amorphous SiO2 of low density, reaction Si-O + HCl → Si-Cl + H-O of one molecule with one Si-O bond, at one 1.63 Å bond picked as typical, with the attacked Si bonded to 4 O, and the leaving O to 2 Si at an angle of 127° to the bond by rev-vdW-DF2 on r2SCAN+rVV10 geometries (remark: barely checked against measurements; the glass is a bond-switching model; probably about 0.2 eV too low, to judge by coupled cluster on molecules) → transition state energy ETS (referenced to the free gas and pristine glass) 1.66 eV, activation energy relative to the molecule's lowest-energy state next to the bond 2.04 eV